Calculated properties

gas-phase dissociative ionization e⁻ + Zr(NCO)(OMe)3 → Zr(NCO)(OMe)2⁺ + OCH3 + 2 e⁻ / ωB97M-V//ωB97X-D3(BJ) (remark: not checked against measurements) / 0 K thermochemical threshold energy: 11.25 eV
HfF4(100), reaction Hf(CH3COO)2* + F* + CH3COOH(g) → Hf(CH3COO)3* + HF(g) at a top Hf atom (originally bonded to 6 F), 1.52 nm² cell / RPBE//r²SCAN+rVV10 (remark: not checked against measurements) / ligand-uptake reaction energy: 0.37 eV
bare monoclinic HfO2(-111), etch step CF3I(g) → CF3 (on 1 Hf and 1 O) + I (on 2 Hf) (CF3I breaking its C-I bond), 1.31 nm² cell / r²SCAN+rVV10 (remark: not checked against measurements) / adsorption energy before reaction (negative if bound): -0.75 eV / reaction energy from the separated reactants to the product: -3.04 eV
wurtzite gallium nitride in P6_3mc, pair made of a fluorine-on-nitrogen substitution and a phosphorus-on-nitrogen substitution, charge +2, atom: F with 4 Ga at 2.17 to 2.24 Å, part of the defect / HSE06 ΔSCF on r²SCAN geometries (remark: such values missed their lab check, which had only other elements) / F 1s binding energy minus that of fluorine substituting for nitrogen in charge state +2: -0.11 eV
OH-terminated amorphous InGaZnO4 (6.9 OH nm⁻²), surface Zn atom (bonded to 4 O; 2.6 Å below the adsorbate-free surface's top heavy atom) beside the adsorbed product of the step O-H* + O-Mg(C5H5)* → (O)2Mg* + CpH (earlier: MgCp2 binds at O-H and loses Cp as CpH), coverage 0.86 per nm² / PBEsol ΔSCF on r²SCAN+rVV10 geometries (remark: its lab check passed, but had no case like this; one small patch, and a learned potential made the glass; the surface is metastable, as it has a lower form; the product may have lower forms) / EB(Zn 2p3/2) − EB(substrate Zn 2p3/2): 0.49 eV
amorphous oxide with a metal composition of In:Ga:Zn = 3:1:1, In atom (bonded to 6 O; to 5 O without the defect; 2.70 Å from the defect) at interstitial H (charge -1; as H on metal; nearest metals Zn at 1.6 Å, Zn at 1.7 Å, In at 2.6 Å, In at 2.7 Å and In at 3.5 Å) / r²SCAN (remark: not checked against measurements; a learned potential made the glass; usually not the lowest form at this charge; includes a lasting rearrangement of the glass; without the cell's charged background, about 0.2 eV higher per unit of positive charge; with the core hole its sign may differ) / initial-state In 1s core-level shift (CLS) from the mean In binding energy in the defect-free film: 0.20 eV / change in the atom's initial-state In 1s binding energy on introducing the defect: 0.12 eV
Cu (copper) in Fm-3m, adsorbed S* on the (100) facet, unreconstructed, with the step along [011], on the vicinal (9 -1 1) surface with terraces 11.4 Å wide, one S per 7.6 Å of step, with S at the step, bonded to 2 Cu of the step's foot, 2 Cu of the terrace and 1 Cu of the step's edge / PBEsol / vertical position with respect to the bulk-terminated step edge (positive upward): -0.30 Å / Δx from the unrelaxed step edge (+x towards the lower terrace): 2.52 Å / shortest sulfur-copper distance: 2.30 Å
reaction MoCp(CO)2(NO)* → MoCp(CO)(NO)* + CO* on Mo(110) precovered with 11.4 O per nm², 1.75 nm² cell / RPBE//rev-vdW-DF2 (remark: the layer has a lower arrangement that the search missed; the barrier may be too high, as the path starts above the reactants' lowest state; the layer rearranges into a higher form than its reference, and a lower one may exist) / energy of the activated complex relative to the reactant in the gas phase: 1.19 eV
Ru(0001), with a quarter layer of O in hcp hollows (2×2), O atom (bonded to C, and to Ru of the surface) of intact adsorbed MeCHO, coverage 0.99 per nm² / PBEsol ΔSCF on r²SCAN+rVV10 geometries (remark: not checked against measurements) / core-level O 1s binding-energy shift (relative to O bonded to C in gaseous MeCHO, after adding the adsorbate-free surface's work function): -1.14 eV
gaseous WO2, name: tungsten dioxide / binary-encounter-Bethe (BEB) theory on Hartree-Fock orbitals with an ωB97M-V threshold (remark: not checked against measurements; Hartree-Fock's electronic state may differ from DFT's; spin-contaminated) / σ_max (total electron-impact ionization): 7.25 Å² / electron energy at the peak of the ionisation cross section: 84 eV
amorphous Al2O3 with 7.2 OH per nm², trimethylaluminium adsorbed on a full inhibitor layer of (dimethylamino)trimethylsilane (bound by SiMe3(NMe2) + H* → SiC3H9* + C2H7N; 2.7 per nm²), 1.11 nm² cell / HSE06-D3(BJ)//r²SCAN+rVV10 (remark: not checked against measurements; one patch of a glass that a learned potential made; the slab has a lower form) / adsorption energy for molecular (undissociated) adsorption, negative if favorable: -0.85 eV
Si-terminated fluorite CoSi2(111) / about 10 Å of melt-quenched TaN / Si-terminated fluorite CoSi2(111) junction, mean of 3 small samples, listed from the bottom up, close-packed rows parallel, the two leads aligned / r²SCAN + Landauer transport (remark: this method missed its lab check on sharp joins of pure metals; a learned potential made the glass) / specific resistance (resistance × area): 6.00 fΩ m²
Re in P63/mmc, Ga on Re's site at the I2 stacking fault on (0001) / r²SCAN / Bader charge on Ga at the site closest to the fault plane: 0.24 e / shortest interatomic distance from Ga at the site adjacent to the fault plane (closest site): 2.775 Å / net atomic charge of Ga from Bader analysis, far from the fault: 0.16 e / Ga nearest-neighbour distance far from the fault plane: 2.751 Å / relaxation volume far from the fault: -0.3 Å³
AlH2I on the γ-TiAl(110) surface terminated by Al / detailed balance with unit sticking on optB88-vdW//rev-vdW-DF2 (remark: the same calculation in rev-vdW-DF2 missed its lab check on binding energies; a bond is so stretched that an adsorbate may be little more than its pieces) / common logarithm of the desorption rate coefficient k_des in s⁻¹ at 200 °C: -5.1 / common logarithm of the desorption rate coefficient k_des in s⁻¹ at 300 °C: -1.2 / common logarithm of the desorption rate coefficient k_des in s⁻¹ at 400 °C: 1.5
low quartz (silica), pair made of an aluminum-on-silicon substitution and fluorine at an interstitial site, charge -1, spin 1/2, about C1 symmetry, nucleus: Si with 4 O at 1.59 to 1.62 Å, 3.14 Å from the atom with the most spin / HSE06 / net spin within the atom's Voronoi cell: -0.001 electrons
a-Al2O3 sandwiched between two Mo(110) electrodes / r²SCAN (remark: one small model of the interface) / ΔN_Bader/A of the electrode (positive for electrons gained): -2.00 per nm²